Computed values

Task: estimate the SCAN result for LaYSbN₂ (I4mm, tetragonal) (remark: doubtful: it includes the strain energy of another functional's geometry).
Answer: formation energy per atom -0.96 eV/atom